Computed values

r2SCAN run on Y6WO12 [R-3], (21-34) face, outermost layer 2 O, subsurface Y6WO8 finished: occupied surface-state energy relative to the VBM = 0.97 eV, empty surface state depth below EC = 0.13 eV, half the trace of the surface stress tensor (tensile positive) = 0.4 N/m
r2SCAN run on Sr6CaSn(BO3)6 [R-3], (31-42) surface, ending in Sr (out of Sr3B3O5) over O, half a plane of O, half a plane of O, Sr2B3O5 (out of Sr3B3O5) and O finished: occupied surface-state energy relative to the VBM = 0.65 eV, empty surface state depth below EC = 0.76 eV, half the trace of the surface stress tensor (tensile positive) = 0.3 N/m
r2SCAN run on Sr2Sn(OH)8 [P21/c], (010) face, outermost layer H, subsurface O finished: occupied surface-state energy relative to the VBM = 0.30 eV, half the trace of the surface stress tensor (tensile positive) = 0.5 N/m
r2SCAN run on SrRuO3 [P21/m], (001) surface, ending in O over Sr finished: occupied surface-state energy relative to the VBM = 0.17 eV, half the trace of the surface stress tensor (tensile positive) = 0.4 N/m
r²SCAN+rVV10 run on C3H6KO7P [P212121], (100) face, outermost layer KHO (out of KHO2), subsurface HO, HO (out of HC2O), a half-occupied layer of O, P, 2 C (out of HC2O), O, H, O (out of KHO2) and H2C finished: occupied surface-state energy relative to the VBM = 0.18 eV, half the trace of the surface stress tensor (tensile positive) = -0.1 N/m
r²SCAN+U run on ZnMn2F6 [P42/mnm], (110) surface, ending in 3 F over Zn2Mn4F6 finished: occupied surface-state energy relative to the VBM = 0.53 eV, half the trace of the surface stress tensor (tensile positive) = 0.4 N/m
r2SCAN run on La3SbN2 [Pmmn], (011) face, outermost layer Sb, subsurface 2 La finished: occupied surface-state energy relative to the VBM = 0.11 eV, half the trace of the surface stress tensor (tensile positive) = 1.0 N/m
r2SCAN run on BaAgSeF [P4/nmm], (101) surface, ending in Se over AgF finished: occupied surface-state energy relative to the VBM = 0.51 eV, half the trace of the surface stress tensor (tensile positive) = 0.2 N/m
r2SCAN run on BaTa2O6 [Pbam], (100) face, outermost layer O, subsurface O and O finished: occupied surface-state energy relative to the VBM = 0.31 eV, half the trace of the surface stress tensor (tensile positive) = 2.3 N/m
r²SCAN+rVV10 run on Cs2Ge2Se5 [C2/c], (110) surface, ending in Se over Cs finished: occupied surface-state energy relative to the VBM = 0.14 eV, half the trace of the surface stress tensor (tensile positive) = 0.1 N/m
r2SCAN run on calcite-type InBO3, (10-17) face, outermost layer a half-occupied layer of InO2, subsurface BO finished: occupied surface-state energy relative to the VBM = 0.84 eV, empty surface state depth below EC = 0.28 eV, half the trace of the surface stress tensor (tensile positive) = -0.1 N/m
r2SCAN run on AgGaCr4S8 [F-43m], (110) surface, ending in S (out of CrS) over Cr (out of CrS), S, AgGaCr2S4, S and CrS finished: occupied surface-state energy relative to the VBM = 0.19 eV, empty surface state depth below EC = 0.28 eV, half the trace of the surface stress tensor (tensile positive) = 0.3 N/m
r2SCAN run on ScGaO3 [C2/c], (001) surface, ending in 3 O over Ga finished: occupied surface-state energy relative to the VBM = 0.31 eV, empty surface state depth below EC = 0.17 eV, half the trace of the surface stress tensor (tensile positive) = 0.0 N/m
r²SCAN+rVV10 run on Nd(NH2SO3)3·2H2O [P-1], (01-1) face, outermost layer O (out of HO), subsurface H, H (out of HO) and HSO (remark: 4f levels left out) finished: occupied surface-state energy relative to the VBM = 0.45 eV, half the trace of the surface stress tensor (tensile positive) = 0.1 N/m
r2SCAN run on monoclinic Ga2O3, (001) face, outermost layer O, subsurface Ga finished: occupied surface-state energy relative to the VBM = 1.29 eV, half the trace of the surface stress tensor (tensile positive) = 0.2 N/m
r2SCAN run on cubic HfO2, (211) face, outermost layer O (out of HfO2), subsurface HfO (out of HfO2) and HfO2 finished: occupied surface-state energy relative to the VBM = 0.48 eV, half the trace of the surface stress tensor (tensile positive) = 4.7 N/m
r2SCAN run on Cs3NpO4(OH)2·3H2O [C2/c], (11-1) face, outermost layer 2 H, subsurface O (out of CsO2), H, 2 Cs, CsO (out of CsO2), O, OH, O3H, H, H and H finished: occupied surface-state energy relative to the VBM = 0.10 eV, half the trace of the surface stress tensor (tensile positive) = 0.3 N/m
r²SCAN+U run on Mg2NiO3 [Immm], (010) surface, ending in Mg2NiO3 over Mg2NiO3 finished: occupied surface-state energy relative to the VBM = 0.21 eV, empty surface state depth below EC = 0.75 eV, half the trace of the surface stress tensor (tensile positive) = 3.5 N/m
r2SCAN run on PdS2O7 [P21/c], (12-1) face, outermost layer a half-occupied layer of O, subsurface 2 O, a half-occupied layer of O and SO2 finished: occupied surface-state energy relative to the VBM = 0.30 eV, empty surface state depth below EC = 0.86 eV, half the trace of the surface stress tensor (tensile positive) = 1.2 N/m
r²SCAN+U+rVV10 run on RbVBr3 [P63cm], (10-10) face, outermost layer a half-occupied layer of Br, subsurface RbVBr finished: occupied surface-state energy relative to the VBM = 0.45 eV, half the trace of the surface stress tensor (tensile positive) = -0.1 N/m
r2SCAN run on BaLaCuO3 [Cmcm], (100) face, outermost layer BaLaCuO3, subsurface BaLaCuO3 finished: occupied surface-state energy relative to the VBM = 0.68 eV, empty surface state depth below EC = 0.53 eV, half the trace of the surface stress tensor (tensile positive) = 0.4 N/m
r2SCAN run on Ag5InF8 [C2/m], (110) face, outermost layer a half-occupied layer of Ag, subsurface Ag and F finished: occupied surface-state energy relative to the VBM = 0.18 eV, half the trace of the surface stress tensor (tensile positive) = -0.1 N/m
r2SCAN run on ZnSn2O5 [Cmcm], (001) face, outermost layer a half-occupied layer of ZnO, subsurface O finished: occupied surface-state energy relative to the VBM = 0.45 eV, half the trace of the surface stress tensor (tensile positive) = -1.0 N/m
r²SCAN+U run on double perovskite Sr2NiTeO6 [C2/m], (110) surface, ending in half a plane of Ni over O finished: occupied surface-state energy relative to the VBM = 0.15 eV, empty surface state depth below EC = 0.19 eV, half the trace of the surface stress tensor (tensile positive) = -0.8 N/m
r2SCAN run on Zn3GeF8 [Cm], (010) surface, ending in Zn3GeF8 over Zn3GeF8 finished: occupied surface-state energy relative to the VBM = 0.18 eV, half the trace of the surface stress tensor (tensile positive) = 0.3 N/m
r²SCAN+rVV10 run on C12H10MgO5S [C2/c], (021) surface, ending in 2 H over half a plane of H2O2 and C2HO finished: occupied surface-state energy relative to the VBM = 0.40 eV, half the trace of the surface stress tensor (tensile positive) = 0.1 N/m
r2SCAN run on gurimite (Ba3V2O8), (01-12) face, outermost layer O, subsurface Ba finished: occupied surface-state energy relative to the VBM = 0.59 eV, half the trace of the surface stress tensor (tensile positive) = 1.0 N/m
r2SCAN run on keatite (SiO2) [P43212], (001) face, outermost layer a half-occupied layer of O, subsurface a half-occupied layer of O, O, 3 Si, O, 2 O, 2 O, O, 3 Si, O, 2 O, 2 O, O, 3 Si, O and 2 O finished: occupied surface-state energy relative to the VBM = 2.50 eV, empty surface state depth below EC = 1.14 eV, half the trace of the surface stress tensor (tensile positive) = 2.0 N/m
r2SCAN run on monoclinic Y4Al2O9, (20-1) face, outermost layer Y4Al2O9, subsurface Y4Al2O9 finished: occupied surface-state energy relative to the VBM = 0.84 eV, empty surface state depth below EC = 0.60 eV, half the trace of the surface stress tensor (tensile positive) = 0.5 N/m
r²SCAN+rVV10 run on CdSe [P63mc], (10-10) surface, ending in CdSe over Cd2Se2 finished: occupied surface-state energy relative to the VBM = 0.32 eV, half the trace of the surface stress tensor (tensile positive) = 0.0 N/m
r2SCAN run on CF-type CaAl2O4, (101) face, outermost layer O (out of AlO), subsurface a half-occupied layer of O, Al (out of AlO) and Ca finished: occupied surface-state energy relative to the VBM = 1.58 eV, empty surface state depth below EC = 0.38 eV, half the trace of the surface stress tensor (tensile positive) = 0.9 N/m
r²SCAN+U run on CaFe5O7 [Cmcm], (110) face, outermost layer a half-occupied layer of O, subsurface a half-occupied layer of Fe, a half-occupied layer of O and 2 O finished: occupied surface-state energy relative to the VBM = 0.12 eV, half the trace of the surface stress tensor (tensile positive) = 0.0 N/m